Compound & System & Functional & Distance from central S to ligand H [Å] & S–N distance [Å] & H–S–N angle [deg] \\
\hline
gaseous SH(NMe2) & name: (dimethylamido)hydridosulfur & ωB97X-D3(BJ) & 1.357 & 1.686 & 101 \\